gaseous SnCl3(hfac), name: trichloro(hexafluoroacetylacetonato)tin / ωB97M-V//ωB97X-D3(BJ) / ΔE_relax (cation, neutral geometry → cation geometry) -0.72 eV / ΔE for anion relaxation from the neutral equilibrium structure -0.67 eV
gaseous V(NCO)4, name: tetrakis(isocyanato)vanadium / ωB97M-V//ωB97X-D3(BJ) / ΔE_relax (cation, neutral geometry → cation geometry) -0.52 eV / ΔE for anion relaxation from the neutral equilibrium structure -0.64 eV
gaseous InCp3, name: tris(cyclopentadienyl)indium / ωB97M-V//ωB97X-D3(BJ) / ΔE_relax (cation, neutral geometry → cation geometry) -0.57 eV
gaseous RuH(hfac)(CO)2, name: dicarbonyl(hexafluoroacetylacetonato)hydridoruthenium / ωB97M-V//ωB97X-D3(BJ) / ΔE_relax (cation, neutral geometry → cation geometry) -0.45 eV / ΔE for anion relaxation from the neutral equilibrium structure -0.37 eV